Q: What does HSE12 give for the (100) surface of CuIn2AsTe2 (space group I-4m2) (8.7 Å film)?
A: The conduction band minimum below the vacuum level is 3.87 eV.

Q: What does GGA-PBEsol give for the Pb4Se3Te(100) surface (space group #11) (t_film = 10.1 Å) (remark: doubtful: the cells may differ in a second way, such as a distortion that only some of them made, so their differences needn't come from the stated change)?
A: The conduction band minimum below the vacuum level is 3.63 eV.

Q: What does LAK give for a freestanding sheet of Te2As2Se (space group #166) (number of layers: 1)?
A: The conduction band minimum below the vacuum level is 3.80 eV.

Q: What does r²SCAN give for the CdSnZn2Te4(100) surface (space group #82) (t_film = 13.0 Å) (remark: doubtful: the cells may differ in a second way, such as a distortion that only some of them made, so their differences needn't come from the stated change)?
A: The conduction band minimum below the vacuum level is 4.18 eV.

Q: What does HISS give for a (11-20)-oriented surface of heterogenite-3R (HCoO2) (t_film = 11.4 Å)?
A: The conduction band minimum below the vacuum level is 3.66 eV.

Q: What does r²SCAN give for the La2I5(010) surface (space group #11) (t_film = 8.6 Å)?
A: The conduction band minimum below the vacuum level is 3.31 eV.

Q: What does GGA-PBEsol give for the Ga2Al3As3Sb2(100) surface (space group #119) (t_film = 8.3 Å)?
A: The conduction band minimum below the vacuum level is 4.21 eV.

Task: estimate the r²SCAN result for the (100) surface of FrNa2AsS4 (space group I-42m) (14.4 Å film).
Answer: conduction band minimum below the vacuum level 3.46 eV

Q: What does mBEEF give for the CsCuSe(100) surface (space group #63) (t_film = 8.2 Å)?
A: The conduction band minimum below the vacuum level is 2.44 eV.

Experiment gives GeTe (R3m) an electron affinity of 4.2 eV (2e+20 carriers per cm³, from Al-Al2O3-GeTe junction, tunnelling).
Task: estimate the MS0 result for a sheet of GeTe (space group P3m1) (3 layers) (remark: doubtful).
Answer: conduction band minimum below the vacuum level 4.39 eV

Task: estimate the r²SCAN+D3(BJ) result for the K2PdS2(100) surface (space group #71) (t_film = 7.2 Å).
Answer: conduction band minimum below the vacuum level 2.32 eV

Q: What does GGA-PBEsol give for a sheet of In2S2Se (space group R-3m) (2 layers) (remark: doubtful: the cells may differ in a second way, such as a distortion that only some of them made, so their differences needn't come from the stated change)?
A: The conduction band minimum below the vacuum level is 5.38 eV.

When SiO2 (amorphous) is measured, the electron affinity is 0.9 eV (300 K, approximate).
Task: estimate the N12-SX result for the alpha-cristobalite SiO2(001) surface (space group #92) (t_film = 8.8 Å).
Answer: conduction band minimum below the vacuum level 3.65 eV

Task: estimate the rev-vdW-DF2 result for a sheet of CoTeI (space group P21/m) (1 layer).
Answer: conduction band minimum below the vacuum level 4.40 eV

Q: What does r²SCAN give for the AuSn4Sb3(010) surface (space group #31) (t_film = 8.0 Å)?
A: The conduction band minimum below the vacuum level is 4.29 eV.

Q: What does HSE give for the Sr2CuO2Br(11-20) surface (space group #166) (t_film = 4.0 Å)?
A: The conduction band minimum below the vacuum level is 1.43 eV.

Task: estimate the GGA-PBEsol result for the (100) surface of Mg2HfO4 (space group C2/m) (15.8 Å film).
Answer: conduction band minimum below the vacuum level 2.40 eV

Task: estimate the HSE06+D3 result for a freestanding sheet of Mo3S5Te (space group #8) (number of layers: 1) (remark: doubtful).
Answer: conduction band minimum below the vacuum level 3.49 eV

Task: estimate the r²SCAN+rVV10 result for the Cd5S4Se(100) surface (space group #82) (t_film = 13.9 Å).
Answer: conduction band minimum below the vacuum level 4.90 eV

Q: What does r²SCAN+rVV10 give for a freestanding sheet of Ge2Sb2Se5 (space group #164) (number of layers: 1)?
A: The conduction band minimum below the vacuum level is 4.59 eV.

Q: What does MS1 give for a freestanding sheet of ZrPtSSe3 (space group #6) (N = 2 layers) (remark: doubtful)?
A: The conduction band minimum below the vacuum level is 4.59 eV.

Task: estimate the HLE16 result for the Te_S⁰ defect (site 1 of 2) in a sheet of In4S2Se3Te (supercell of 20 atoms) (remark: doubtful).
Answer: conduction band minimum below the vacuum level 6.40 eV

Task: estimate the HSE result for the CdTiTeO6(11-20) surface (space group #149) (t_film = 5.2 Å).
Answer: conduction band minimum below the vacuum level 4.96 eV

In the lab, HfO2 (phase not stated) shows an electron affinity of 2.7 eV.
Task: estimate the HSE06@PBE result for the anatase HfO2(110) surface (t_film = 8.4 Å).
Answer: conduction band minimum below the vacuum level 2.08 eV

Q: What does HSE give for the Rb2AuCuTe2(010) surface (space group #12) (t_film = 8.1 Å)?
A: The conduction band minimum below the vacuum level is 2.84 eV.

Task: estimate the r²SCAN result for the RbNbCl6(11-20) surface (space group #148) (t_film = 4.7 Å).
Answer: conduction band minimum below the vacuum level 5.10 eV

Task: estimate the HSE result for the FrCdP(100) surface (space group #129) (t_film = 20.2 Å).
Answer: conduction band minimum below the vacuum level 2.45 eV

Task: estimate the DFT-LDA result for the Sn4GeTe5(110) surface (space group #79) (t_film = 13.9 Å).
Answer: conduction band minimum below the vacuum level 3.91 eV

Q: What does HSEsol give for the Pb5SSe2Te2(010) surface (space group #12) (t_film = 4.4 Å)?
A: The conduction band minimum below the vacuum level is 3.20 eV.

Q: What does TM give for the BaAgAsTe3(110) surface (space group #11) (t_film = 7.8 Å)?
A: The conduction band minimum below the vacuum level is 3.27 eV.

Task: estimate the GGA-PBEsol result for the Ga2AlP3(010) surface (space group #9) (t_film = 17.3 Å).
Answer: conduction band minimum below the vacuum level 4.42 eV

Q: What does HSE give for the (010) surface of BaAg2Te2 (space group Pnma) (4.6 Å film)?
A: The conduction band minimum below the vacuum level is 2.75 eV.